Simulation summary

HSE06 hybrid DFT predicts that a (010) slab of Pd5Sn2 intermetallic (Ibam) (12.5 Å film) has a work function Φ of 4.33 eV. GGA-PBEsol gives HfZrSn intermetallic (P-62m) (remark: without LO-TO splitting) a highest-frequency Γ mode without LO–TO splitting of 222 cm^-1. DFT-LDA gives a (11-20) slab of ScZrSnC (scandium zirconium tin carbide) (P-6m2) (5.0 Å film) a density of states within about 0.2 eV of the Fermi energy of 0.845 states/eV per atom. WC predicts that an iron substitutional on boron in zinc-blende boron nitride (1 in 27) (remark: doubtful: it includes the strain energy of another functional's geometry) has a substitutional energy of 7.83 eV. r2SCAN meta-GGA gives a (100) slab of TaW5 intermetallic (C2/m) (19.0 Å film) a ⟨d_NN⟩ of 2.706 Å, a film thickness t from the outermost nuclear positions of 17.37 Å and a minimum interatomic distance of 2.577 Å. HSE06 hybrid DFT predicts that the (11-20) surface of Zr2TaMoC4 (R3m) (4.8 Å film) has a work function Φ of 3.61 eV. r2SCAN+SOC gives the (010) surface of MgCdSSe (Pm) (18.7 Å film) (remark: doubtful: it includes the strain energy of another functional's geometry) a specific surface energy of 0.50 J/m². rMS-RPBEl predicts that a neutral vacant platinum site (next to 12 Pt) in Pt7Ge (platinum germanide) (Fm-3m) (32-atom cell, Pt-rich) has an E_f of 0.92 eV. PET-OMat-S+D3(BJ) (machine-learned potential) gives Sn2PtS6 (tin platinum sulfide) (R-3) (remark: doubtful: it relaxed to a cell whose proportions differ from the given one's by over 8%) a formation enthalpy of -0.55 eV/atom. HSE06 hybrid DFT predicts that a (11-20) slab of potassium hydrogen sulfide (KHS) (R3m) (7.4 Å film) has a specific surface energy of 0.21 J/m². DFT-LDA predicts that Mg3CTe (Pm-3m) has an average volume per atom of 17.2 Å^3/atom. r2SCAN meta-GGA gives a (100) slab of Y4ScSb5 (yttrium scandium antimonide) (I4/m) (14.4 Å film) a ⟨d_NN⟩ of 2.984 Å, a film thickness t from the outermost nuclear positions of 14.02 Å and a minimum interatomic distance of 2.841 Å.